DFT results

LDA gives Co1 Fe2 Ni1 in P4/mmm, tetragonal a net moment of 2.0 μB/atom. LDA predicts that the Au4 Mn1 (110) surface in I4/m, tetragonal (t_film = 9.1 Å) (remark: doubtful: it includes the strain energy of another functional's geometry) has a surface energy of 2.0 J/m2.